DFT results

formula  symmetry  system  method  result  experimental value
AlBN<sub>2</sub>  P-4m2  +3% biaxial strain in the (001) plane  DFT-PBEsol  aggregate shear-wave velocity V<sub>S</sub> 7.190 km/s; Debye temperature derived from elastic moduli 1164 K  -
NiCo<sub>3</sub>Si<sub>8</sub>  Pm-3m  -  DFT-PBEsol  aggregate shear-wave velocity V<sub>S</sub> 3.937 km/s; Debye temperature derived from elastic moduli 564.4 K  -
GeO<sub>2</sub>  I4<sub>1</sub>/amd  -  DFT-PBEsol  aggregate shear-wave velocity V<sub>S</sub> 4.039 km/s; Debye temperature derived from elastic moduli 612.0 K  GeO2 (amorphous): transverse speed of sound 2.21 km/s (290 K), Debye temperature 307 K (from elastic constants, sound velocities)
Zn<sub>4</sub>Li<sub>4</sub>PN<sub>3</sub>  P-43m  -  DFT (LDA)  aggregate shear-wave velocity V<sub>S</sub> 3.802 km/s; Debye temperature derived from elastic moduli 573.2 K  -
NbTaC  P3m1  1 + 1 superlattice  DFT-PBEsol  aggregate shear-wave velocity V<sub>S</sub> 3.299 km/s; Debye temperature derived from elastic moduli 457.5 K  -
In<sub>3</sub>BN<sub>4</sub>  P-43m  -  PET-OMAD-S (machine-learned potential)  aggregate shear-wave velocity V<sub>S</sub> 3.528 km/s; Debye temperature derived from elastic moduli 505.7 K  -
AlBP<sub>2</sub>  P-4m2  -  DFT-PBEsol  aggregate shear-wave velocity V<sub>S</sub> 5.327 km/s; Debye temperature derived from elastic moduli 702.1 K  -
YScAlN3  P3m1  -2% biaxial strain in the (0001) plane  DFT-PBEsol  aggregate shear-wave velocity V<sub>S</sub> 5.194 km/s; Debye temperature derived from elastic moduli 774.3 K  -
VLu<sub>2</sub>PO<sub>8</sub>  I-4m2  -  PET-OMAD-S (machine-learned potential)  aggregate shear-wave velocity V<sub>S</sub> 2.826 km/s; Debye temperature derived from elastic moduli 409.7 K  -
BiMg<sub>4</sub>Ba<sub>2</sub>As<sub>3</sub>  Cm  -  DFT-PBEsol  aggregate shear-wave velocity V<sub>S</sub> 2.538 km/s; Debye temperature derived from elastic moduli 275.0 K; directionally averaged hole effective mass (harmonic mean) 0.204 mₑ  -
M'-YTaO4  P2/c  -  DFT-PBEsol  aggregate shear-wave velocity V<sub>S</sub> 3.122 km/s; Debye temperature derived from elastic moduli 451.8 K  -
ordered NaBr<sub>0.25</sub>Cl<sub>0.75</sub>  Pm-3m  -  PET-OMAD-S (machine-learned potential)  aggregate shear-wave velocity V<sub>S</sub> 2.414 km/s; Debye temperature derived from elastic moduli 280.0 K  -
ordered In<sub>0.25</sub>Ga<sub>0.25</sub>Al<sub>0.5</sub>P  P-42m  -  DFT-PBEsol  aggregate shear-wave velocity V<sub>S</sub> 3.499 km/s; Debye temperature derived from elastic moduli 417.2 K  -
ordered Rb<sub>0.75</sub>K<sub>0.25</sub>Br  Pm-3m  -  DFT-PBEsol  aggregate shear-wave velocity V<sub>S</sub> 1.480 km/s; Debye temperature derived from elastic moduli 144.8 K  -
Bi<sub>3</sub>Mg<sub>4</sub>Ba<sub>2</sub>As  Cm  -  PET-OMAD-S (machine-learned potential)  aggregate shear-wave velocity V<sub>S</sub> 1.958 km/s; Debye temperature derived from elastic moduli 204.6 K  -
ordered Ta<sub>0.5</sub>Nb<sub>0.5</sub>  Pm-3m  -  PET-OMAD-S (machine-learned potential)  aggregate shear-wave velocity V<sub>S</sub> 1.249 km/s; Debye temperature derived from elastic moduli 162.6 K  Ta0.5Nb0.5 (alloy, Im-3m): Debye temperature 261 K
marcasite-type RuAs<sub>2</sub>  Pnnm  -  DFT-PBEsol  aggregate shear-wave velocity V<sub>S</sub> 3.701 km/s; Debye temperature derived from elastic moduli 478.4 K  -
LuHf2B6  R-3m  -  PET-OMAD-S (machine-learned potential)  aggregate shear-wave velocity V<sub>S</sub> 4.305 km/s; Debye temperature derived from elastic moduli 654.4 K  -
MgPb3S4  Pm-3m  -  DFT-PBEsol  aggregate shear-wave velocity V<sub>S</sub> 2.274 km/s; Debye temperature derived from elastic moduli 260.7 K  -
SnTiMg<sub>2</sub>O<sub>6</sub>  R3  -  DFT-PBEsol  aggregate shear-wave velocity V<sub>S</sub> 4.087 km/s; Debye temperature derived from elastic moduli 614.2 K  -
Na<sub>4</sub>IF<sub>3</sub>  Pm-3m  -  DFT-PBEsol  aggregate shear-wave velocity V<sub>S</sub> 2.329 km/s; Debye temperature derived from elastic moduli 284.8 K  -
Cs<sub>3</sub>BrCl<sub>2</sub>  P-3m1  -  PET-OMAD-S (machine-learned potential)  aggregate shear-wave velocity V<sub>S</sub> 1.480 km/s; Debye temperature derived from elastic moduli 149.6 K  -
Pt2Mo-type Ni<sub>2</sub>V  Immm  -  DFT-PBEsol  aggregate shear-wave velocity V<sub>S</sub> 3.416 km/s; Debye temperature derived from elastic moduli 512.2 K  -
AlB2N3  I-4m2  -0.8% biaxial strain in the (001) plane  DFT-PBEsol  aggregate shear-wave velocity V<sub>S</sub> 8.001 km/s; Debye temperature derived from elastic moduli 1364 K  -
ordered Ga<sub>0.25</sub>Al<sub>0.75</sub>As  P-4m2  -  DFT-PBEsol  aggregate shear-wave velocity V<sub>S</sub> 3.139 km/s; Debye temperature derived from elastic moduli 366.1 K  -
AlBaGeH  P3m1  +0.8% uniaxial strain along [0001]  DFT-PBEsol  aggregate shear-wave velocity V<sub>S</sub> 2.880 km/s; Debye temperature derived from elastic moduli 343.7 K  -
RhPd<sub>3</sub>  Pm-3m  -  PET-OMAD-S (machine-learned potential)  aggregate shear-wave velocity V<sub>S</sub> 2.409 km/s; Debye temperature derived from elastic moduli 332.4 K  -
AlIn<sub>2</sub>P<sub>2</sub>Sb  I-4m2  -  DFT-PBEsol  aggregate shear-wave velocity V<sub>S</sub> 2.474 km/s; Debye temperature derived from elastic moduli 277.1 K  -
CaCl2-type CaBr<sub>2</sub>  Pnnm  -  DFT-PBEsol  aggregate shear-wave velocity V<sub>S</sub> 1.717 km/s; Debye temperature derived from elastic moduli 179.9 K  -
zinc-blende GaAs  F-43m  +2.4% biaxial strain in the (001) plane  DFT-PBEsol  aggregate shear-wave velocity V<sub>S</sub> 2.830 km/s; Debye temperature derived from elastic moduli 326.8 K  unstrained GaAs (F-43m): transverse speed of sound 3.35 km/s (300 K), Debye temperature 360 K (300 K)
GaBAsSb  R3m  +0.8% biaxial strain in the (0001) plane  DFT-PBEsol  aggregate shear-wave velocity V<sub>S</sub> 3.194 km/s; Debye temperature derived from elastic moduli 383.7 K  -
ordered K<sub>2</sub>Se<sub>0.5</sub>S<sub>0.5</sub>  P4/mmm  -  DFT-PBEsol  aggregate shear-wave velocity V<sub>S</sub> 2.096 km/s; Debye temperature derived from elastic moduli 214.0 K  -